We ran optB88-vdW on rev-vdW-DF2 geometries on an ordered monolayer of the amine C6H7N (R-NH2 → RNH2*, R = phenyl) on bare Co(0001) (3.81 molecules per nm², 2 per cell) (remark: not checked against measurements; uncertain by about 0.2 μB) and found that its change in the ferromagnetic slab's spin magnetic moment on monolayer formation is -0.2 μB per molecule.